{"formula": "ordered Hf0.75Zr0.25O2", "sg": "P1, no. 1", "xc": "TPSS", "remark": "doubtful: it includes the strain energy of another functional's geometry", "ΔH_mix relative to HfO2 (Pca21) and ZrO2 (Pca21) [meV/atom]": 0.383}